Relaxed structures from a DFT study of the aqueous equilibrium [Fe(C6H4O2)(H2O)4] + C6H4O2²⁻ ⇌ [Fe(C6H4O2)2(H2O)]²⁻ + 3 H2O; ligand, in any protonation state: catecholate

They can include metastable forms and fragments. Learned potentials proposed many of the starting structures.

A dissolved species (12 C, 1 Fe, 8 H and 4 O atoms, charge -2, quintet), relaxed in B3LYP-D4 in a continuum of water:
25
pbc="F F F"
Fe 0.005 0.01 0.005
O -1.512 1.294 -0.335
C -2.455 1.213 0.614
C -3.619 1.993 0.621
C -4.569 1.856 1.649
C -4.358 0.936 2.679
C -3.194 0.145 2.687
C -2.238 0.268 1.671
O -1.11 -0.455 1.62
H -3.776 2.712 -0.189
H -5.472 2.473 1.638
H -5.093 0.826 3.481
H -3.019 -0.578 3.49
O 1.516 -1.284 0.34
C 2.457 -1.208 -0.611
C 3.614 -1.998 -0.625
C 4.561 -1.868 -1.656
C 4.354 -0.943 -2.682
C 3.199 -0.141 -2.684
C 2.245 -0.258 -1.665
O 1.124 0.475 -1.608
H 3.768 -2.72 0.184
H 5.458 -2.494 -1.65
H 5.087 -0.838 -3.487
H 3.028 0.586 -3.484

A dissolved species (12 C, 1 Fe, 10 H and 5 O atoms, charge -2, quintet), relaxed in B3LYP-D4 in a continuum of water:
28
pbc="F F F"
Fe 0.618 -1.679 -1.933
O -1.21 -2.031 -1.302
C -1.769 -1.477 -0.223
C -2.068 -2.246 0.92
C -2.696 -1.689 2.039
C -3.039 -0.334 2.047
C -2.737 0.455 0.929
C -2.108 -0.092 -0.193
O -1.87 0.712 -1.276
H -1.803 -3.307 0.902
H -2.917 -2.32 2.905
H -3.532 0.113 2.914
H -2.987 1.519 0.914
O 0.598 0.403 -2.027
C 1.345 0.943 -1.044
C 1.484 2.325 -0.87
C 2.264 2.849 0.177
C 2.91 1.979 1.058
C 2.779 0.589 0.899
C 2.001 0.045 -0.137
O 1.838 -1.267 -0.316
H 0.972 2.994 -1.57
H 2.36 3.932 0.295
H 3.52 2.375 1.876
H 3.279 -0.097 1.59
O 1.409 -2.757 -3.328
H -0.939 0.556 -1.64
H 2.298 -2.495 -3.605

A dissolved species (12 C, 1 Fe, 12 H and 6 O atoms, charge -2, quintet), relaxed in B3LYP-D4 in a continuum of water:
31
pbc="F F F"
Fe 0.563 -0.245 -0.459
O -0.524 0.925 0.672
C -0.825 2.222 0.798
C -1.734 2.629 1.795
C -2.096 3.97 1.979
C -1.543 4.949 1.151
C -0.635 4.571 0.152
C -0.253 3.232 -0.057
O 0.623 2.916 -1.021
H -2.16 1.851 2.436
H -2.806 4.24 2.766
H -1.81 6.003 1.276
H -0.193 5.328 -0.504
O -0.651 -1.863 -1.026
C -0.096 -3.024 -0.683
C -0.726 -4.27 -0.836
C -0.079 -5.462 -0.462
C 1.211 -5.42 0.072
C 1.86 -4.181 0.235
C 1.232 -2.984 -0.133
O 1.805 -1.78 -0.005
H -1.737 -4.298 -1.255
H -0.592 -6.42 -0.591
H 1.72 -6.342 0.365
H 2.871 -4.136 0.653
O 0.197 0.795 -2.376
O 2.373 1.154 -0.349
H 0.266 1.72 -1.944
H -0.721 0.698 -2.672
H 2.674 1.26 0.565
H 1.785 1.96 -0.546

A dissolved species (12 C, 1 Fe, 12 H and 6 O atoms, charge -2, quintet), relaxed in B3LYP-D4 in a continuum of water:
31
pbc="F F F"
Fe 0.097 0.492 0.285
O -0.65 -0.673 -1.092
C -0.485 -0.963 -2.386
C -1.305 -1.936 -2.99
C -1.179 -2.291 -4.34
C -0.208 -1.666 -5.126
C 0.621 -0.694 -4.549
C 0.517 -0.316 -3.196
O 1.323 0.626 -2.686
H -2.062 -2.418 -2.363
H -1.838 -3.052 -4.767
H -0.09 -1.927 -6.182
H 1.385 -0.195 -5.153
O -0.301 1.817 1.741
C -0.323 1.283 2.971
C -0.616 2.023 4.124
C -0.627 1.414 5.393
C -0.344 0.051 5.51
C -0.049 -0.708 4.363
C -0.031 -0.121 3.086
O 0.243 -0.786 1.968
H -0.836 3.091 4.02
H -0.857 2.01 6.28
H -0.351 -0.432 6.491
H 0.173 -1.777 4.449
O -0.021 2.274 -1.217
O 2.208 0.327 -0.318
H 0.556 3.007 -0.954
H 0.509 1.738 -1.896
H 2.565 -0.557 -0.147
H 1.976 0.36 -1.317

A dissolved species (12 C, 1 Fe, 10 H and 5 O atoms, charge -2, quintet), relaxed in B3LYP-D4 in a continuum of water:
28
pbc="F F F"
Fe 2.461 -0.858 -0.294
O 0.969 -0.801 -1.752
C 0.464 0.44 -1.885
C -0.569 0.746 -2.779
C -1.078 2.054 -2.879
C -0.547 3.064 -2.073
C 0.488 2.773 -1.168
C 1.008 1.473 -1.05
O 1.979 1.15 -0.196
H -0.973 -0.056 -3.404
H -1.885 2.272 -3.584
H -0.935 4.085 -2.142
H 0.904 3.561 -0.532
O -0.797 -2.154 -0.42
C -0.855 -1.686 0.866
C -2.105 -1.418 1.431
C -2.223 -0.976 2.755
C -1.067 -0.794 3.52
C 0.188 -1.062 2.965
C 0.332 -1.524 1.64
O 1.533 -1.822 1.139
H -2.994 -1.56 0.809
H -3.21 -0.772 3.178
H -1.138 -0.442 4.553
H 1.097 -0.931 3.558
O 4.296 -1.144 -0.847
H 4.718 -1.928 -0.47
H -0.061 -1.69 -0.939

A dissolved species (12 C, 1 Fe, 12 H and 6 O atoms, charge -2, quintet), relaxed in B3LYP-D4 in a continuum of water:
31
pbc="F F F"
Fe -0.438 0.284 -0.297
O 2.42 0.996 -1.59
C 3.121 0.78 -0.468
C 4.524 0.901 -0.463
C 5.295 0.69 0.689
C 4.659 0.349 1.885
C 3.264 0.221 1.91
C 2.467 0.426 0.767
O 1.141 0.286 0.853
H 5.009 1.17 -1.407
H 6.383 0.795 0.644
H 5.239 0.18 2.797
H 2.752 -0.047 2.84
O -2.328 0.914 -0.541
C -3.253 0.011 -0.187
C -4.631 0.258 -0.248
C -5.562 -0.725 0.138
C -5.11 -1.967 0.591
C -3.731 -2.233 0.66
C -2.784 -1.268 0.278
O -1.469 -1.463 0.317
H -4.972 1.236 -0.604
H -6.633 -0.511 0.082
H -5.826 -2.737 0.894
H -3.372 -3.205 1.014
O 0.257 2.342 -1.151
O 0.491 -0.588 -2.09
H -0.155 2.545 -2.003
H 1.36 -0.057 -1.964
H 1.162 1.941 -1.375
H 0.719 -1.522 -1.971

A dissolved species (12 C, 1 Fe, 12 H and 6 O atoms, charge -2, quintet), relaxed in B3LYP-D4 in a continuum of water:
31
pbc="F F F"
Fe -0.452 -2.279 0.25
O -3.087 -1.287 -1.752
C -2.524 -0.064 -1.511
C -3.344 1.068 -1.52
C -2.813 2.347 -1.305
C -1.442 2.491 -1.071
C -0.612 1.363 -1.065
C -1.118 0.067 -1.296
O -0.324 -1.002 -1.319
H -4.415 0.931 -1.696
H -3.472 3.219 -1.314
H -1.013 3.481 -0.894
H 0.463 1.465 -0.886
O 0.954 -0.408 2.814
C 1.866 -0.146 1.833
C 2.569 1.063 1.879
C 3.543 1.375 0.921
C 3.813 0.462 -0.102
C 3.116 -0.75 -0.156
C 2.139 -1.094 0.8
O 1.494 -2.262 0.744
H 2.336 1.764 2.686
H 4.078 2.326 0.978
H 4.567 0.689 -0.862
H 3.32 -1.471 -0.952
O -1.067 -1.847 2.121
O -1.878 -3.342 -0.627
H -2.569 -2.053 -1.339
H -1.845 -1.273 2.157
H -2.471 -3.817 -0.029
H 0.187 -1.016 2.512

A dissolved species with 12 outer waters (12 C, 1 Fe, 32 H and 16 O atoms, charge -2, quintet), relaxed in B3LYP-D4 in a continuum of water:
61
pbc="F F F"
Fe -0.144 0.21 0.051
O -1.045 1.786 0.917
C -2.302 1.499 1.291
C -3.158 2.428 1.898
C -4.455 2.056 2.285
C -4.908 0.752 2.065
C -4.064 -0.191 1.452
C -2.771 0.171 1.062
O -1.898 -0.698 0.503
H -2.792 3.444 2.073
H -5.108 2.792 2.761
H -5.916 0.458 2.368
H -4.401 -1.216 1.281
O 1.821 0.176 0.54
C 2.59 -0.047 -0.544
C 3.989 -0.003 -0.51
C 4.736 -0.236 -1.675
C 4.085 -0.524 -2.879
C 2.682 -0.578 -2.925
C 1.927 -0.334 -1.772
O 0.577 -0.331 -1.768
H 4.487 0.221 0.437
H 5.828 -0.194 -1.636
H 4.664 -0.709 -3.788
H 2.16 -0.792 -3.861
O 2.197 4.107 -0.748
H 2.594 4.989 -0.813
H 2.455 3.632 -1.58
O -0.968 -2.137 2.641
H 0.013 -2.117 2.52
H -1.306 -1.646 1.849
O 2.472 2.598 1.619
H 2.238 1.698 1.286
H 2.419 3.161 0.817
O -0.581 3.683 -0.942
H 0.361 3.925 -0.805
H -0.783 3.031 -0.221
O 0.992 -4.063 0.035
H 0.656 -3.633 -0.788
H 0.166 -4.342 0.492
O -1.505 -4.524 1.288
H -1.346 -3.77 1.902
H -2.004 -4.101 0.554
O -2.307 -0.439 4.4
H -1.771 -1.048 3.839
H -2.969 -0.087 3.783
O 1.713 -2.172 1.957
H 1.797 -1.305 1.491
H 1.538 -2.824 1.236
O -2.605 -2.921 -0.73
H -2.435 -2.049 -0.264
H -3.506 -2.87 -1.08
O -0.213 -2.882 -2.18
H -1.113 -2.932 -1.789
H 0.042 -1.929 -2.083
O -0.026 1.999 -3.093
H 0.105 1.119 -2.662
H -0.306 2.592 -2.354
O 2.623 2.745 -3.07
H 1.674 2.467 -3.16
H 3.104 1.906 -2.974

A dissolved species with 12 outer waters (12 C, 1 Fe, 32 H and 16 O atoms, charge -2, quintet), relaxed in B3LYP-D4 in a continuum of water:
61
pbc="F F F"
Fe -0.107 0.117 0.389
O -1.815 1.129 -0.035
C -2.54 1.379 1.078
C -3.749 2.081 1.067
C -4.447 2.305 2.266
C -3.933 1.827 3.474
C -2.718 1.121 3.497
C -2.014 0.889 2.309
O -0.848 0.223 2.25
H -4.139 2.449 0.114
H -5.391 2.856 2.248
H -4.473 2 4.409
H -2.308 0.746 4.439
O 1.405 -1.19 0.725
C 2.186 -1.359 -0.362
C 3.261 -2.252 -0.409
C 4.026 -2.378 -1.58
C 3.721 -1.607 -2.705
C 2.647 -0.702 -2.668
C 1.877 -0.57 -1.507
O 0.816 0.258 -1.413
H 3.492 -2.853 0.474
H 4.862 -3.083 -1.606
H 4.315 -1.703 -3.618
H 2.397 -0.094 -3.541
O 0.847 2.548 -2.864
H 0.339 2.292 -3.666
H 0.895 1.707 -2.339
O 3.856 -2.88 3.36
H 3.688 -1.926 3.147
H 3.97 -2.905 4.322
O -3.271 0.227 -2.128
H -3.381 1.041 -2.663
H -2.771 0.543 -1.329
O 1.695 0.113 5.025
H 0.982 -0.542 4.793
H 2.167 -0.28 5.774
O 1.191 -3.267 2.45
H 1.25 -2.547 1.768
H 2.095 -3.287 2.83
O 0.416 -3.074 -3.412
H 1.301 -2.734 -3.204
H -0.15 -2.268 -3.382
O -0.241 -1.558 4.131
H -0.525 -0.895 3.441
H 0.248 -2.238 3.612
O -0.878 1.617 -4.923
H -1.684 2.06 -4.582
H -0.88 0.75 -4.453
O -1.423 3.384 -1.488
H -0.572 3.2 -1.951
H -1.563 2.575 -0.93
O -3.068 2.693 -3.513
H -2.525 3.062 -2.763
H -3.73 3.367 -3.727
O -0.924 -0.641 -3.293
H -1.821 -0.462 -2.919
H -0.309 -0.279 -2.604
O 3.146 -0.319 2.68
H 2.638 -0.098 3.495
H 2.464 -0.57 2.01

A dissolved species with 12 outer waters (12 C, 1 Fe, 34 H and 17 O atoms, charge -2, quintet), relaxed in B3LYP-D4 in a continuum of water:
64
pbc="F F F"
Fe 0.177 -0.086 0.438
O -1.384 1.227 -0.097
C -2.438 0.573 -0.618
C -3.544 1.223 -1.184
C -4.617 0.483 -1.706
C -4.59 -0.913 -1.662
C -3.489 -1.578 -1.099
C -2.41 -0.852 -0.576
O -1.329 -1.432 -0.025
H -3.557 2.316 -1.21
H -5.472 1.005 -2.144
H -5.424 -1.494 -2.065
H -3.458 -2.67 -1.06
O 1.919 0.933 -0.043
C 3.03 0.255 0.291
C 4.308 0.829 0.303
C 5.431 0.063 0.658
C 5.279 -1.283 1.001
C 4.004 -1.873 0.989
C 2.875 -1.121 0.64
O 1.631 -1.627 0.592
H 4.414 1.883 0.032
H 6.421 0.526 0.665
H 6.15 -1.883 1.279
H 3.875 -2.927 1.252
O 0.325 0.534 2.492
H -0.337 0.144 3.115
H 0.303 1.516 2.628
O 1.616 3.555 0.317
H 1.834 2.585 0.216
H 0.899 3.668 -0.342
O -2.33 3.847 -3.51
H -1.629 3.609 -2.851
H -1.969 4.61 -3.985
O -1.535 -0.679 4.059
H -1.184 -0.996 4.905
H -1.599 -1.489 3.481
O 1.555 1.472 -2.66
H 1.028 0.696 -2.963
H 1.762 1.259 -1.712
O 0.251 3.258 2.689
H 0.77 3.442 1.866
H -0.687 3.301 2.388
O -0.418 3.153 -1.677
H 0.275 2.634 -2.153
H -0.829 2.468 -1.078
O -0.82 -4.021 -0.667
H -0.277 -4.255 0.11
H -1.083 -3.083 -0.47
O -1.672 -2.727 2.323
H -1.641 -2.224 1.467
H -0.819 -3.215 2.304
O 1.32 -2.69 -1.887
H 0.592 -3.312 -1.664
H 1.487 -2.262 -1.006
O 0.81 -3.855 1.701
H 1.227 -3.021 1.32
H 1.505 -4.304 2.201
O 0.031 -0.758 -3.311
H 0.072 -1.02 -4.242
H 0.498 -1.485 -2.818
O -2.277 3.075 1.603
H -2.898 2.622 2.192
H -1.958 2.368 0.97

A dissolved species with 12 outer waters (12 C, 1 Fe, 34 H and 17 O atoms, charge -2, quintet), relaxed in B3LYP-D4 in a continuum of water:
64
pbc="F F F"
Fe 0.115 -0.147 0.901
O -1.354 1.125 0.004
C -2.261 0.399 -0.668
C -3.27 0.966 -1.462
C -4.189 0.15 -2.142
C -4.106 -1.241 -2.035
C -3.101 -1.824 -1.245
C -2.179 -1.021 -0.563
O -1.199 -1.529 0.209
H -3.331 2.054 -1.54
H -4.969 0.61 -2.755
H -4.819 -1.879 -2.563
H -3.023 -2.911 -1.152
O 1.791 0.413 -0.125
C 2.836 -0.412 0.09
C 4.006 -0.37 -0.678
C 5.051 -1.281 -0.443
C 4.922 -2.238 0.566
C 3.753 -2.292 1.344
C 2.696 -1.393 1.123
O 1.558 -1.406 1.814
H 4.087 0.381 -1.47
H 5.958 -1.237 -1.052
H 5.729 -2.952 0.755
H 3.646 -3.042 2.133
O -0.05 0.828 2.833
H 0.666 0.522 3.412
H 0.065 1.825 2.744
O 1.791 3.091 0.106
H 1.907 2.105 0.063
H 1.083 3.241 -0.562
O 0.596 -3.8 2.42
H 1.019 -2.909 2.247
H -0.349 -3.567 2.55
O 0.211 3.407 2.359
H 0.803 3.347 1.566
H -0.701 3.5 1.985
O -2.373 -0.359 3.812
H -2.319 -0.353 4.779
H -1.571 0.125 3.511
O -0.424 3.084 -1.567
H -0.273 2.694 -2.459
H -0.767 2.333 -1.003
O -2.333 4.924 -1.006
H -1.612 4.317 -1.318
H -1.901 5.78 -0.873
O 0.195 -3.723 -0.428
H 0.459 -3.948 0.489
H -0.37 -2.916 -0.287
O -2.32 3.263 1.3
H -2.02 2.439 0.825
H -2.42 3.923 0.581
O 0.813 -0.321 -2.543
H 1.213 -1.216 -2.593
H 1.148 0.033 -1.68
O 2.102 -2.806 -2.157
H 2.791 -2.358 -1.639
H 1.467 -3.162 -1.483
O 0.026 1.799 -3.998
H 0.367 0.971 -3.574
H 0.783 2.167 -4.477
O -2.066 -2.799 2.427
H -1.791 -2.375 1.572
H -2.192 -2.028 3.021
